According to DFT (r2SCAN), ZrN (zirconium nitride) (No. 225) (stretched along [111] with all other stress components relaxed to a constant 8 GPa hydrostatic pressure, stress and strain in excess of their hydrostatic values) (remark: past the first instability in r2SCAN) has a d(Zr–N) of the most stretched bond at tensile strain ε = 22.5% of 2.393 angstrom, a d(Zr–N) of the most stretched bond at tensile strain ε = 25% of 2.412 angstrom, a d(Zr–N) of the most stretched bond at tensile strain ε = 27.5% of 2.432 angstrom, a d(Zr–N) of the most stretched bond at tensile strain ε = 30% of 2.453 angstrom, a d(Zr–N) of the most stretched bond at tensile strain ε = 32.5% of 2.475 angstrom and a d(Zr–N) of the most stretched bond at tensile strain ε = 35% of 2.497 angstrom.